First-principles data

compound  space group  system  method  remark  result
GaInSSe  R3m  with the lattice vectors of ScInSSe  PBEsol  -  electronic DOS in a window of about ±0.2 eV centered on the Fermi energy 0.131 states/eV per atom
HgPb2SnTe4  P4mm  -  LDA  -  electronic DOS in a window of about ±0.2 eV centered on the Fermi energy 0.303 states/eV per atom; arithmetic mean of the Voigt and Reuss shear moduli 21.88 GPa; aggregate Young's modulus Y (VRH) 57.36 GPa; elastic stiffness coefficient c11 82.82 GPa; elastic stiffness coefficient c12 51.57 GPa; elastic stiffness coefficient c13 18.41 GPa
ordered Ge0.5Si2.5C  Pmm2  -  r2SCAN  -  electronic DOS in a window of about ±0.2 eV centered on the Fermi energy 0.047 states/eV per atom
TaTiGe  P-62m  on the lattice of ZrTiGe  PBEsol  doubtful: the average over energy may be far from the value at the Fermi level itself, and can even change the other way  electronic DOS in a window of about ±0.2 eV centered on the Fermi energy 0.834 states/eV per atom
NbNi2TiZn2  P-3m1  -2% strain applied along the [1-100] axis  rMS-RPBEl  -  electronic DOS in a window of about ±0.2 eV centered on the Fermi energy 0.429 states/eV per atom
Nb2Ru  P-3m1  at 2 gigapascals  HISS  -  electronic DOS in a window of about ±0.2 eV centered on the Fermi energy 0.283 states/eV per atom
TiIrGe  P63/mmc  -  r²SCAN+D3(BJ)+SOC  doubtful  electronic DOS in a window of about ±0.2 eV centered on the Fermi energy 0.555 states/eV per atom
CaCo2NSi2  I4/mmm  -  LDA  -  electronic DOS in a window of about ±0.2 eV centered on the Fermi energy 0.601 states/eV per atom
CdGe2P4Sn  I-4  -  HSE06  -  electronic DOS in a window of about ±0.2 eV centered on the Fermi energy 0.248 states/eV per atom
Al4GaPt  P4/mmm  -  HSE06  -  electronic DOS in a window of about ±0.2 eV centered on the Fermi energy 0.222 states/eV per atom
Ir5Ni  P4/mmm  -  BEEF-vdW  -  electronic DOS in a window of about ±0.2 eV centered on the Fermi energy 1.146 states/eV per atom
NSc2Si2Y2  I4/mmm  with the lattice vectors of Y2Sc2Ge2N  BEEF-vdW  -  electronic DOS in a window of about ±0.2 eV centered on the Fermi energy 0.846 states/eV per atom
Cd2LaMg  R-3m  with the lattice vectors of MgLaAg2  r²SCAN+SOC  -  electronic DOS in a window of about ±0.2 eV centered on the Fermi energy 0.511 states/eV per atom; mean carrier speed at the Fermi energy 5.618 10⁵ m/s
BaNi2Si  Pmmn  -  HSE06  -  electronic DOS in a window of about ±0.2 eV centered on the Fermi energy 0.299 states/eV per atom
TiV3  Fm-3m  -  OFR2  -  electronic DOS in a window of about ±0.2 eV centered on the Fermi energy 1.908 states/eV per atom; mean carrier speed at the Fermi energy 3.255 10⁵ m/s
BaAuGa2Si  I4mm  -  PBEsol  -  electronic DOS in a window of about ±0.2 eV centered on the Fermi energy 0.427 states/eV per atom; arithmetic mean of the Voigt and Reuss shear moduli 30.15 GPa; aggregate Young's modulus Y (VRH) 79.28 GPa; elastic stiffness coefficient c11 92.17 GPa; elastic stiffness coefficient c12 64.65 GPa; elastic stiffness coefficient c13 55.68 GPa